Computed values

compound; space group; case; functional; remark; result; experiment
Al2Se3; Cc; -; r²SCAN+rVV10; -; "mean on site force constant (Al) 174 N/m; mean on site force constant (Se) 139 N/m"; -
MnTe; F-43m; at 300 K; r²SCAN+rVV10; -; "lattice thermal conductivity 9.2 W/(m K); isotopically pure lattice thermal conductivity 9.5 W/(m K); lattice thermal conductivity in 100 nm grains 3.4 W/(m K); lattice thermal diffusivity 7.1 mm²/s; isochoric heat capacity 1.29 MJ/(m³ K); heat capacity weighted anharmonic linewidth percent of frequency 1.4"; MnTe (P63/mmc): thermal conductivity = 0.013 W/(cm K) (298 K, stoichiometric)
tetragonal SiS2; I-42d; at 600 K; r2SCAN; -; "cubic forces at classical thermal displacements percent of harmonic 21; four phonon percent of heat carrying phonons scattering 18; tunnelling percent of conductivity 3"; -
SrGeS2; Pmc21, No. 26; -; r2SCAN; -; isochoric specific heat at 298 K 0.416 J/(g K); -
ScIn3S6; R3, No. 146; hole transport; r²SCAN+SOC; -; "highest power factor over relaxation time (300 K) 17 ×10¹⁰ W/(m K² s); highest power factor over relaxation time (600 K) 39 ×10¹⁰ W/(m K² s); highest power factor over relaxation time (900 K) 49 ×10¹⁰ W/(m K² s)"; -
Dy3AlC; Pm-3m; electrons; r²SCAN+SOC; The undoped crystal's own electrons and holes change the coefficient by 10 μV/K or more up to 10²⁰ per cm³ at 300 K, up to 10²⁰ at 600 K and up to 10²¹ at 900 K, and the second set's often at heavier doping and lower temperature too. Those values hang on the overlap, and on giving electrons and holes the same relaxation time. r2SCAN can close a real gap. In the DFT code and without spin-orbit coupling, HSE06 gives these bands no gap; "Seebeck coefficient at 600 K (doping 1e+18 per cm³) -21 μV/K; Seebeck coefficient at 600 K (doping 1e+19 per cm³) -23 μV/K; Seebeck coefficient at 600 K (doping 1e+20 per cm³) -43 μV/K; Seebeck coefficient at 600 K (doping 1e+21 per cm³) -74 μV/K"; -
SrCl2·6H2O; P321; holes; HSE06+SOC; -; "Seebeck coefficient at 900 K (doping 1e+18 per cm³) 792 μV/K; Seebeck coefficient at 900 K (doping 1e+19 per cm³) 594 μV/K; Seebeck coefficient at 900 K (doping 1e+20 per cm³) 396 μV/K; Seebeck coefficient at 900 K (doping 1e+21 per cm³) 196 μV/K"; -
LaCuO2; P63/mmc, No. 194; T/K = 300; r2SCAN; -; "median free path (heat carriers) 130 nm; median speed (heat carriers) 2.9 km/s; median lifetime (heat carriers) 39 ps"; -
HgB4O7; Pmn21; -; r2SCAN; -; "vibrational free energy (50 K) 118 meV/atom; vibrational free energy (100 K) 117 meV/atom; vibrational free energy (200 K) 112 meV/atom; vibrational free energy (298 K) 102 meV/atom; vibrational free energy (600 K) 48 meV/atom; vibrational free energy (1000 K) -72 meV/atom"; -
GaPO3Se; P1, No. 1; -; r2SCAN; signs depend on the cell's orientation; "Pockels coefficient (r61) -0.88 pm/V; Pockels coefficient (r41) -0.64 pm/V; Pockels coefficient (r42) -0.49 pm/V; Pockels coefficient (r52) -0.49 pm/V; Pockels coefficient (r22) 0.44 pm/V; Pockels coefficient (r11) 0.40 pm/V"; -
BaMoF6; P-1, No. 2; -; r²SCAN+U; -; "nearest neighbours (Mo–F) 1.94 Å; nearest neighbours (Ba–F) 2.76 Å"; -
ordered AgInTe0.5Se1.5; C2, No. 5; CB electrons; HSE06+SOC; -; "Seebeck coefficient at 600 K (doping 1e+18 per cm³) -289 μV/K; Seebeck coefficient at 600 K (doping 1e+19 per cm³) -123 μV/K"; -